crystal, space group, case, functional, remark, result
ordered Hf0.5Zr0.5O2, Pc, "Al_Hf-W_Hf associate, polar orthorhombic phase, Hf and Zr in alternate (001) planes, charge 0, spin 1/2, about C1 symmetry, nucleus: Zr with 7 O at 2.01 to 2.35 Å, 3.46 Å from the atom with the most spin", PBEsol on HSE06 geometries, not checked against measurements, ⁹¹Zr nuclear quadrupole coupling constant (NQCC) -28.4 MHz
monoclinic ZrO2, P21/c, "Ga on Zr's site next to N on O's site, charge +1, spin 1/2, on the O site with 3 Zr at a mean 2.09 Å, about C1 symmetry, nucleus: Zr with 7 O at 2.01 to 2.38 Å and 1 N at 2.95 Å, 2.95 Å from the atom with the most spin", HSE, this charge is never the stable one, ⁹¹Zr nuclear quadrupole coupling constant (NQCC) -38.8 MHz; EFG asymmetry parameter η 0.33; net spin within the atom's Voronoi cell 0.005 electrons; s-projected spin magnetization within the atom's PAW sphere 0.001 electrons; atomic p spin population ρp (PAW sphere) 0.001 electrons; Nd↑ − Nd↓ in the atom's PAW sphere 0.002 electrons